Calculated properties

Crystal; Space group; System; Theory; Mean density of states in a window of roughly ±0.4 eV centred on EF [states/eV per atom]
SrRuNiSi2; #119; copper dopant on a nickel site (Cu_{Ni}), 1-in-5 replacement; DFT-PBEsol; 0.480
BaYCuNiO5; P4mm; -; N12; 0.394
Nb4GeSe8; #2; neutral selenium-site vacancy (V_{Se}) (site 1 of 4), supercell size: 26 atoms; r2SCAN+rVV10; 0.360
Pt2Ag; #143; neutral silver-site vacancy (V_{Ag}) (next to 5 Ag and 7 Pt), supercell size: 36 atoms; DFT (r2SCAN); 0.799